a-Al2O3 slab with 7.2 surface OH per nm², GeH4 adsorbed, slab cell with a surface area of 1.11 nm² by ωB97M-V//r2SCAN+rVV10 (remark: not checked against measurements; includes a surface proton's move; one patch of a glass that a learned potential made; the slab has a lower form) -> adsorption energy of the intact molecule, negative when bound -0.48 eV
clean TiN(100), MoOF4 adsorbed on a full inhibitor layer of acetic acid (bound by AcOH → C2H3O2* + ½ H2; 5.6 per nm²), less one molecule per cell,, slab cell with a surface area of 1.78 nm² by r2SCAN+rVV10 (remark: not checked against measurements) -> adsorption energy of the intact molecule, negative when bound -3.46 eV